r2SCAN gives Na3TaF8 (C2/c) (+2% (100) biaxial strain) (remark: doubtful) a hole mass (harmonic mean over directions) of 9.179 m_e. r2SCAN gives Na3Ba3As2Bi (P-62m) a hole mass (harmonic mean over directions) of 0.310 m_e.